{"compound": "clean molybdenum (110) surface", "system": "reaction C6H5* + H2 → C6H6 + H* at a full inhibitor layer of benzenethiol (bound by PhSH → C6H5* + S* + ½ H2; 2.0 per nm²), lateral cell area 1.54 nm², under 10 Pa of gas", "method": "transition-state theory on r2SCAN+rVV10", "remark": "this method missed its lab check on layers' densities and losses; a lower path may exist; the loss may only thin the layer; the saddle may be that of another motion", "log10 of the net rate per site in s⁻¹, ignoring competing reactions (150 °C)": -11.9, "log10 of the net rate per site in s⁻¹, ignoring competing reactions (250 °C)": -6.3, "log10 of the net rate per site in s⁻¹, ignoring competing reactions (350 °C)": -2.5, "log10 of the net rate per site in s⁻¹, ignoring competing reactions (450 °C)": 0.2}
{"compound": "bare Cu(111)", "system": "reaction HfCp(NMe2)3 → C11H22HfN3* + H* (by C-H scission; HfCp(NMe2)3 = (cyclopentadienyl)tris(dimethylamido)hafnium) at a full inhibitor layer of butylamine (bound by BuNH2 → C4H10N* + ½ H2; 6.1 per nm²), 1.48 nm² cell, gas at 10 Pa", "method": "transition-state theory on optB88-vdW//r2SCAN+rVV10", "remark": "not checked against measurements; a surface atom is drawn up, over an unknown barrier; from a constrained structure, not a true saddle; the final products' energy is unknown; with estimated vibrations", "log10 of the net rate per site in s⁻¹, ignoring competing reactions (150 °C)": -42.6, "log10 of the net rate per site in s⁻¹, ignoring competing reactions (250 °C)": -35.0, "log10 of the net rate per site in s⁻¹, ignoring competing reactions (350 °C)": -29.7}
{"compound": "methylated a-SiO2 (SiOCH model) with 2.8 Si-CH3 and 1.4 OH per nm²", "system": "reaction OH* + EtOH → OEt* + H2O (EtOH = ethanol), lateral cell area 1.45 nm², under 10 Pa of gas", "method": "transition-state theory on optB88-vdW//r2SCAN+rVV10", "remark": "r2SCAN+rVV10 missed its lab check on sticking probabilities; one patch of a glass that a learned potential made; the slab may have a lower form; with estimated vibrations", "log10 of the net rate per site in s⁻¹, ignoring competing reactions (150 °C)": -5.5, "log10 of the net rate per site in s⁻¹, ignoring competing reactions (250 °C)": -4.6, "log10 of the net rate per site in s⁻¹, ignoring competing reactions (350 °C)": -3.9, "log10 of the net rate per site in s⁻¹, ignoring competing reactions (450 °C)": -3.4}
{"compound": "clean ruthenium (0001) surface", "system": "reaction HfCpCl3 → Hf(C5H5)Cl2* + Cl* (HfCpCl3 = trichloro(cyclopentadienyl)hafnium), lateral cell area 1.01 nm², under 10 Pa of gas", "method": "transition-state theory on r2SCAN+rVV10", "remark": "this method missed its lab check on sticking probabilities; the adsorbed molecule has a nearly broken bond; the product can fall back, so it assumes a further step that takes 1 s", "log10 of the net rate per site in s⁻¹, ignoring competing reactions (150 °C)": -4.8, "log10 of the net rate per site in s⁻¹, ignoring competing reactions (250 °C)": -3.8, "log10 of the net rate per site in s⁻¹, ignoring competing reactions (350 °C)": -3.1, "log10 of the net rate per site in s⁻¹, ignoring competing reactions (450 °C)": -2.7}
{"compound": "amorphous HfO2 with 6.7 OH per nm²", "system": "reaction BuCCH → C6H9* + H* (by C-H scission; BuCCH = 1-hexyne), 1.19 nm² cell, gas at 10 Pa", "method": "transition-state theory on rev-vdW-DF2//r2SCAN+rVV10", "remark": "this method missed its lab check on sticking probabilities; one patch of a glass that a learned potential made; the product can fall back, so it assumes a further step that takes 1 s; with estimated vibrations", "log10 of the net rate per site in s⁻¹, ignoring competing reactions (150 °C)": -15.0, "log10 of the net rate per site in s⁻¹, ignoring competing reactions (250 °C)": -15.0, "log10 of the net rate per site in s⁻¹, ignoring competing reactions (350 °C)": -15.0, "log10 of the net rate per site in s⁻¹, ignoring competing reactions (450 °C)": -14.9}
{"compound": "amorphous Al2O3 with 7.2×10¹⁴ OH/cm²", "system": "reaction O-H* + HfCp2Me2 → O-Hf(C5H5)2Me* + CH4 (HfCp2Me2 = bis(cyclopentadienyl)dimethylhafnium), lateral cell area 1.11 nm², under 10 Pa of gas", "method": "transition-state theory on HSE06-D3(BJ)//r2SCAN+rVV10", "remark": "r2SCAN+rVV10 missed its lab check on sticking probabilities; includes a surface proton's move; one patch of a glass that a learned potential made; the slab has a lower form", "log10 of the net rate per site in s⁻¹, ignoring competing reactions (150 °C)": 4.1, "log10 of the net rate per site in s⁻¹, ignoring competing reactions (250 °C)": 4.0, "log10 of the net rate per site in s⁻¹, ignoring competing reactions (350 °C)": 3.3, "log10 of the net rate per site in s⁻¹, ignoring competing reactions (450 °C)": 2.5}
{"compound": "bare W(110)", "system": "reaction [C2H3O2]* + HfCp(NMe2)3 → NMe2* + [C2H3O2]Hf(C5H5)(NMe2)2* (HfCp(NMe2)3 = (cyclopentadienyl)tris(dimethylamido)hafnium) at a full inhibitor layer of acetic acid (bound by AcOH → C2H3O2* + ½ H2; 7.4 per nm²), 1.48 nm² cell, gas at 10 Pa", "method": "transition-state theory on rev-vdW-DF2//r2SCAN+rVV10", "remark": "not checked against measurements; from a constrained structure, not a true saddle; the final products' energy is unknown; with estimated vibrations", "log10 of the net rate per site in s⁻¹, ignoring competing reactions (150 °C)": -102.3, "log10 of the net rate per site in s⁻¹, ignoring competing reactions (250 °C)": -84.1, "log10 of the net rate per site in s⁻¹, ignoring competing reactions (350 °C)": -71.7}
{"compound": "amorphous Si3N4 with 4.3 NH2 and 4.3 NH per nm²", "system": "reaction [C2H3O2]* + MoO2Cl2 → Cl* + [C2H3O2]MoO2Cl at a full inhibitor layer of acetic acid (bound by AcOH + NH2* → C2H3O2* + NH3; 4.3 per nm²), 1.16 nm² cell, gas at 10 Pa", "method": "transition-state theory on ωB97M-V//r2SCAN+rVV10", "remark": "not checked against measurements; from a constrained structure, not a true saddle; its edge-sharing tetrahedra may be unusually reactive; one patch of a glass that a learned potential made; the slab has a lower form; with estimated vibrations", "log10 of the net rate per site in s⁻¹, ignoring competing reactions (250 °C)": -7.9, "log10 of the net rate per site in s⁻¹, ignoring competing reactions (400 °C)": -6.2, "log10 of the net rate per site in s⁻¹, ignoring competing reactions (550 °C)": -5.0}